Simulation summary

r2SCAN meta-GGA gives Tb$_2$Co$_7$B$_3$ (space group P6/mmm) a Drude plasma frequency of 2.11 eV, a root-mean-square Fermi velocity of 2.27 ×10⁵ m/s, a ρλ of 28.6 ×10⁻¹⁶ Ω m², a lowest Drude plasma frequency of 1.84 eV, a largest intraband plasma frequency of 2.57 eV and a ρλ product along the best axis of 24.7 ×10⁻¹⁶ Ω m². r2SCAN meta-GGA predicts that La$_2$Sc$_2$Si$_2$N (space group I4/mmm) has a Drude plasma frequency of 1.85 eV, a root-mean-square Fermi velocity of 3.12 ×10⁵ m/s, a ρλ of 46.8 ×10⁻¹⁶ Ω m², a lowest Drude plasma frequency of 0.86 eV, a largest intraband plasma frequency of 2.18 eV and a ρλ product along the best axis of 33.9 ×10⁻¹⁶ Ω m². r²SCAN+rVV10 gives Ca$_4$C$_3$S (space group R3m) a Drude plasma frequency of 0.53 eV, a root-mean-square Fermi velocity of 2.06 ×10⁵ m/s, a ρλ of 382 ×10⁻¹⁶ Ω m², a lowest Drude plasma frequency of 0.36 eV, a largest intraband plasma frequency of 0.60 eV and a ρλ product along the best axis of 298 ×10⁻¹⁶ Ω m². r2SCAN meta-GGA gives NiPd7 (space group Fm-3m) a Drude plasma frequency of 5.92 eV, a root-mean-square Fermi velocity of 4.07 ×10⁵ m/s, a ρλ of 7.45 ×10⁻¹⁶ Ω m² and a spin polarization of the current of 16 %. r2SCAN meta-GGA gives CoPt$_2$ (space group Pnma) a Drude plasma frequency of 3.96 eV, a root-mean-square Fermi velocity of 3.63 ×10⁵ m/s, a ρλ of 13.3 ×10⁻¹⁶ Ω m², a lowest Drude plasma frequency of 3.66 eV, a largest intraband plasma frequency of 4.40 eV and a ρλ product along the best axis of 11.0 ×10⁻¹⁶ Ω m². r2SCAN meta-GGA predicts that Fe$_2$PdO (space group Cm) has a Drude plasma frequency of 1.76 eV, a root-mean-square Fermi velocity of 1.96 ×10⁵ m/s, a ρλ of 34.6 ×10⁻¹⁶ Ω m², a lowest Drude plasma frequency of 0.63 eV, a largest intraband plasma frequency of 2.83 eV and a ρλ product along the best axis of 14.1 ×10⁻¹⁶ Ω m². r2SCAN meta-GGA gives ZrTi$_2$Cu (space group Immm) a Drude plasma frequency of 3.45 eV, a root-mean-square Fermi velocity of 2.94 ×10⁵ m/s, a ρλ of 12.9 ×10⁻¹⁶ Ω m², a lowest Drude plasma frequency of 3.04 eV, a largest intraband plasma frequency of 3.95 eV and a ρλ product along the best axis of 10.2 ×10⁻¹⁶ Ω m². r²SCAN+rVV10 predicts that BaSrAs (space group F$\bar{4}$3m) has a Drude plasma frequency of 0.84 eV, a root-mean-square Fermi velocity of 1.96 ×10⁵ m/s and a ρλ of 166 ×10⁻¹⁶ Ω m². r2SCAN meta-GGA gives Ti$_5$CrMn$_4$ (space group P4/mmm) a Drude plasma frequency of 3.40 eV, a root-mean-square Fermi velocity of 2.96 ×10⁵ m/s, a ρλ of 13.9 ×10⁻¹⁶ Ω m², a lowest Drude plasma frequency of 2.31 eV, a largest intraband plasma frequency of 3.84 eV and a ρλ product along the best axis of 10.8 ×10⁻¹⁶ Ω m². r2SCAN meta-GGA predicts that Sc3MnCo2 (space group P4/mmm) has a Drude plasma frequency of 2.82 eV, a root-mean-square Fermi velocity of 3.54 ×10⁵ m/s, a ρλ of 24.1 ×10⁻¹⁶ Ω m² and a spin polarization of the current of 68 %. r²SCAN+rVV10 predicts that La$_3$CoBi (space group Cmmm) has a Drude plasma frequency of 2.10 eV, a root-mean-square Fermi velocity of 2.54 ×10⁵ m/s, a ρλ of 31.4 ×10⁻¹⁶ Ω m², a lowest Drude plasma frequency of 1.36 eV, a largest intraband plasma frequency of 2.74 eV and a ρλ product along the best axis of 21.0 ×10⁻¹⁶ Ω m². r²SCAN+rVV10 predicts that BaIrSi (space group P4/nmm) has a Drude plasma frequency of 2.30 eV, a root-mean-square Fermi velocity of 3.53 ×10⁵ m/s, a ρλ of 35.0 ×10⁻¹⁶ Ω m², a lowest Drude plasma frequency of 1.50 eV, a largest intraband plasma frequency of 2.60 eV and a ρλ product along the best axis of 28.1 ×10⁻¹⁶ Ω m². r2SCAN meta-GGA predicts that ordered Sr$_{0.25}$Ca$_{0.75}$ (space group C2/m) has a Drude plasma frequency of 1.04 eV, a root-mean-square Fermi velocity of 2.28 ×10⁵ m/s, a ρλ of 116 ×10⁻¹⁶ Ω m², a lowest Drude plasma frequency of 0.98 eV, a largest intraband plasma frequency of 1.08 eV and a ρλ product along the best axis of 105 ×10⁻¹⁶ Ω m². r2SCAN meta-GGA predicts that VCrPd$_4$ (space group P4/mmm) has a Drude plasma frequency of 3.51 eV, a ρλ of 13.4 ×10⁻¹⁶ Ω m², a lowest Drude plasma frequency of 2.17 eV, a largest intraband plasma frequency of 4.02 eV and a ρλ product along the best axis of 10.6 ×10⁻¹⁶ Ω m². r²SCAN+rVV10 predicts that SrIrGe (space group P4/nmm) has a Drude plasma frequency of 2.44 eV, a root-mean-square Fermi velocity of 3.64 ×10⁵ m/s, a ρλ of 31.8 ×10⁻¹⁶ Ω m², a lowest Drude plasma frequency of 2.18 eV, a largest intraband plasma frequency of 2.55 eV and a ρλ product along the best axis of 30.2 ×10⁻¹⁶ Ω m². r2SCAN meta-GGA gives SrCaAg (space group I4mm) a Drude plasma frequency of 4.06 eV, a root-mean-square Fermi velocity of 5.76 ×10⁵ m/s, a ρλ of 19.2 ×10⁻¹⁶ Ω m², a lowest Drude plasma frequency of 3.72 eV, a largest intraband plasma frequency of 4.23 eV and a ρλ product along the best axis of 17.1 ×10⁻¹⁶ Ω m². r2SCAN meta-GGA predicts that La3Rh2 (space group R-3) has a Drude plasma frequency of 1.97 eV, a root-mean-square Fermi velocity of 2.51 ×10⁵ m/s, a ρλ of 34.5 ×10⁻¹⁶ Ω m², a lowest Drude plasma frequency of 1.85 eV, a largest intraband plasma frequency of 2.18 eV and a ρλ product along the best axis of 27.9 ×10⁻¹⁶ Ω m². r²SCAN+rVV10 gives La$_6$GeP$_4$ (space group Cmcm) a Drude plasma frequency of 1.82 eV, a root-mean-square Fermi velocity of 3.46 ×10⁵ m/s, a ρλ of 56.9 ×10⁻¹⁶ Ω m², a lowest Drude plasma frequency of 0.31 eV, a largest intraband plasma frequency of 2.33 eV and a ρλ product along the best axis of 33.5 ×10⁻¹⁶ Ω m². r2SCAN meta-GGA predicts that LaY$_2$Cu (space group P4/mmm) has a Drude plasma frequency of 3.17 eV, a root-mean-square Fermi velocity of 3.14 ×10⁵ m/s, a ρλ of 16.5 ×10⁻¹⁶ Ω m², a lowest Drude plasma frequency of 2.55 eV, a largest intraband plasma frequency of 3.44 eV and a ρλ product along the best axis of 14.6 ×10⁻¹⁶ Ω m². r2SCAN meta-GGA gives Dy$_2$Co$_7$B$_3$ (space group P6/mmm) a Drude plasma frequency of 2.17 eV, a root-mean-square Fermi velocity of 2.38 ×10⁵ m/s, a ρλ of 28.3 ×10⁻¹⁶ Ω m², a lowest Drude plasma frequency of 1.86 eV, a largest intraband plasma frequency of 2.69 eV and a ρλ product along the best axis of 23.3 ×10⁻¹⁶ Ω m². r2SCAN meta-GGA gives BaSr$_2$Mg (space group P4mm) a Drude plasma frequency of 2.40 eV, a root-mean-square Fermi velocity of 3.71 ×10⁵ m/s, a ρλ of 34.9 ×10⁻¹⁶ Ω m², a lowest Drude plasma frequency of 1.24 eV, a largest intraband plasma frequency of 2.80 eV and a ρλ product along the best axis of 26.7 ×10⁻¹⁶ Ω m². r2SCAN meta-GGA predicts that Ca6Ga2Ge (space group Immm) has a Drude plasma frequency of 1.78 eV, a root-mean-square Fermi velocity of 2.91 ×10⁵ m/s, a ρλ of 52.3 ×10⁻¹⁶ Ω m², a lowest Drude plasma frequency of 0.87 eV, a largest intraband plasma frequency of 2.59 eV and a ρλ product along the best axis of 30.6 ×10⁻¹⁶ Ω m². r2SCAN meta-GGA predicts that Ba$_4$AgIn$_2$ (space group I4/mmm) has a Drude plasma frequency of 2.54 eV, a root-mean-square Fermi velocity of 3.76 ×10⁵ m/s, a ρλ of 31.1 ×10⁻¹⁶ Ω m², a lowest Drude plasma frequency of 2.44 eV, a largest intraband plasma frequency of 2.58 eV and a ρλ product along the best axis of 30.2 ×10⁻¹⁶ Ω m². r2SCAN meta-GGA predicts that La4SnSb (space group C2/c) has a Drude plasma frequency of 1.63 eV, a root-mean-square Fermi velocity of 2.34 ×10⁵ m/s, a ρλ of 48.0 ×10⁻¹⁶ Ω m², a lowest Drude plasma frequency of 1.21 eV, a largest intraband plasma frequency of 2.20 eV and a ρλ product along the best axis of 29.5 ×10⁻¹⁶ Ω m².